Simulation summary

| crystal | symmetry | method | remark | lowest optical-branch frequency at the BZ center (negative for an imaginary mode) [cm-1] |
|---|---|---|---|---|
| Pd8Cu2In | C2/m | SevenNet-0 (machine-learned potential) | - | 55.56 |
| Sc3HfC2Sb2 | P3m1 | PBEsol | - | 59.51 |
| Pb2SeO4F2 | C2/c | SevenNet-0 (machine-learned potential) | - | 29.32 |
| ordered Ga0.4Al0.6As0.2Sb0.8 | Cm | PBEsol | - | 48.59 |
| Sc3Ru2Co | P4/mmm | MACE-MPA-0 (machine-learned potential) | - | 86.74 |
| FeCo2Ni4 | R3m | PBEsol | - | 71.05 |
| Cs2TaBr6 | P-3m1 | PBEsol | - | 38.76 |
| YAuAgAl | F-43m | PET-OMAD-S (machine-learned potential) | - | 75.81 |
| MgLaPd2 | R-3m | SevenNet-0 (machine-learned potential) | - | 76.56 |
| Mg2PdAu6 | C2/m | PET-OMat-S (machine-learned potential) | - | 55.79 |
| Ti2Ni2Al | P4/mbm | EAM (force field) | - | -39.01 |
| La2YCu3O6 | C2/m | PBEsol | - | 61.64 |
| Sc6C2Bi3 | I4/mmm | PET-OMat-S (machine-learned potential) | - | 44.08 |
| Mn4FePtNi4 | P4mm | PET-OMat-S (machine-learned potential) | doubtful: it relaxed to a cell whose proportions differ from the given one's by over 8% | 64.06 |
| ScHf4Rh5 | P4/mmm | PET-MAD-S 1.6 (machine-learned potential) | - | 33.81 |
| Ru5Pt2 | Immm | PET-MAD-S 1.6 (machine-learned potential) | - | 82.20 |